DFT results

rev-vdW-DF2 predicts that the surface reaction of acac ligands with adsorbed H2O2 to adsorbed Hacac and OOH on Pt(111) (Hacac: acetylacetone (enol), acac: acetylacetonate) (remark: this method missed its lab check; a lower minimum lies just before the saddle; the top lies below the separated reactants or products) has a barrier height from the separately adsorbed reactants of -0.18 eV.
r2SCAN+rVV10//rev-vdW-DF2 gives the reaction MoCp2Cl2* + H* → MoCp2Cl* + HCl* on Mo(110) precovered with 11.4 H per nm² (1.75 nm² cell) (remark: the same calculation in rev-vdW-DF2 missed its lab check on clean surfaces' barriers; an adsorbed state may be short-lived; a lower path, on which other bonds change too, may exist; only an estimate, as no saddle converged) a barrier height from the separately adsorbed reactants of 3.27 eV.
r2SCAN+rVV10//rev-vdW-DF2 predicts that the reaction of adsorbed cyclo[C(CH2CH3)CH(O)CHCHCH] with adsorbed O to adsorbed cyclo[C(CHCH3)CH(O)CHCHCH] and OH on Rh(100) (remark: the same calculation in rev-vdW-DF2 missed its lab check) has a barrier height from the separately adsorbed reactants of 1.03 eV.